DFT results

Calculations on the reaction O-H* + Ru(EtCp)2 → O-Ru(EtCp)* + EtCpH (Ru(EtCp)2 = bis(ethylcyclopentadienyl)ruthenium) at a full inhibitor layer of (3-aminopropyl)triethoxysilane (bound by APTES + H* → SiC7H18NO2* + C2H6O; 1.4 per nm²) on amorphous SiO2 with 4.1 OH per nm² (1.45 nm² cell) with rev-vdW-DF2//r²SCAN+rVV10 (remark: not checked against measurements; an unconfirmed saddle; one patch of a glass that a learned potential made; the slab has a lower form) yield a transition-state energy relative to the separated reactants of 1.83 eV and a transition-state energy relative to the adsorbed state of 2.61 eV.

Calculations on Si(100)-(2×1) with one F on each dimer atom and adsorbed CH4 (molecular adsorption, coverage 0.85 nm⁻²) with r²SCAN+rVV10 yield a surface deformation energy of 0.01 eV, a deformation energy of the adsorbate of 0.00 eV, an adsorbate-slab interaction energy, excluding deformation energies of -0.14 eV, a nonlocal dispersion contribution to the adsorption energy of -0.11 eV, an adsorption-induced change in zero-point energy of 0.04 eV and a highest harmonic ν̃ of the adsorbate of 3166 cm^-1.

With RPBE//rev-vdW-DF2, we obtain for the dissociation of adsorbed CH3C(O)CHC(CH2)O into adsorbed CH3C(O)CHCCH2 and O on the Al/Ir-terminated IrAl(110) surface a reaction barrier measured from the adsorbed reactant of 1.17 eV.

Calculations on an F atom (bonded to B) of intact adsorbed BF3 on bare TiN(100) surface (adsorbate coverage of 0.86 per nm²) with r²SCAN ΔSCF on r²SCAN+rVV10 geometries (remark: not checked against measurements) yield a BE(F 1s) + Φ(adsorbate-free surface) − BE(F 1s, F bonded to B in BF3 gas) of -5.12 eV, a F 1s initial-state shift vs. B-bound F in BF3(g), adsorbate-free surface work function added of -2.25 eV and a final-state contribution to the F 1s core-level shift relative to F bonded to B in gas-phase BF3, with the work function of the adsorbate-free surface added of -2.87 eV.